With MACE-MPA-0 (machine-learned potential), we obtain for Al4Ga4P3As5 [Cm] (cell parameters taken from In4Al4P3As5) a lowest optical-branch frequency at the BZ center (negative for an imaginary mode) of 58.66 cm^-1.
Calculations on CoLi2Sr2O2S2 [I4/mmm] with GGA-PBEsol yield a lowest optical-branch frequency at the BZ center (negative for an imaginary mode) of 100.2 cm^-1.
Calculations on GaAl2BSb4 [Pm] with HSE yield a lowest optical-branch frequency at the BZ center (negative for an imaginary mode) of 60.96 cm^-1.
Calculations on HfAlC2 [P4/mmm] with DFT-LDA yield a lowest optical-branch frequency at the BZ center (negative for an imaginary mode) of 165.0 cm^-1.
Calculations on Ga5P2Sb3 [R3m] with GGA-PBEsol yield a lowest optical-branch frequency at the BZ center (negative for an imaginary mode) of 35.32 cm^-1, a mean phonon thermal conductivity κph at a temperature of 300 K of 14.96 W m⁻¹ K⁻¹, a basal-plane (⊥ c) lattice thermal conductivity at T = 300 K of 16.82 W m⁻¹ K⁻¹ and an average lattice thermal conductivity of the isotopically pure crystal at 300 K of 15.25 W m⁻¹ K⁻¹.
Calculations on AlGa2InSb4 [Amm2] (-3% biaxial strain parallel to (100), zero out-of-plane strain) with MACE-MPA-0 (machine-learned potential) yield a lowest optical-branch frequency at the BZ center (negative for an imaginary mode) of 35.82 cm^-1.
With HSE, we obtain for SnPb3O [Pm-3m] a lowest optical-branch frequency at the BZ center (negative for an imaginary mode) of -73.59 cm^-1.
With MACE-MPA-0+D3(BJ) (machine-learned potential), we obtain for InSbSe3 [Cmc21] a lowest optical-branch frequency at the BZ center (negative for an imaginary mode) of 24.97 cm^-1.
With GGA-PBEsol, we obtain for Ni4Mn3Co [P4/mmm] (+1.6% strain applied along the [110] axis) (remark: not the ground state) a lowest optical-branch frequency at the BZ center (negative for an imaginary mode) of 92.31 cm^-1.
With GGA-PBEsol, we obtain for Pt2K4S2TeSe [Cm] a lowest optical-branch frequency at the BZ center (negative for an imaginary mode) of 54.60 cm^-1.
With GGA-PBEsol, we obtain for CdSrRb2As2 [P-4m2] a lowest optical-branch frequency at the BZ center (negative for an imaginary mode) of 56.60 cm^-1.
Calculations on Mo3HfS6Te2 [P3m1] with r2SCAN+D3(BJ) yield a lowest optical-branch frequency at the BZ center (negative for an imaginary mode) of 15.29 cm^-1.
With GGA-PBEsol, we obtain for Mg2Pb2SSe3 [P3m1] (on the lattice of Mg2Cd2SSe3) a lowest optical-branch frequency at the BZ center (negative for an imaginary mode) of -35.44 cm^-1.
With SevenNet-l3i5 (machine-learned potential), we obtain for Nb3B4 [Immm] a lowest optical-branch frequency at the BZ center (negative for an imaginary mode) of 135.5 cm^-1.
With HSE, we obtain for Al3Ga2As5 [Cm] a lowest optical-branch frequency at the BZ center (negative for an imaginary mode) of 76.04 cm^-1.
With GGA-PBEsol, we obtain for In2AlMgSr2 [Cm] a lowest optical-branch frequency at the BZ center (negative for an imaginary mode) of 65.04 cm^-1.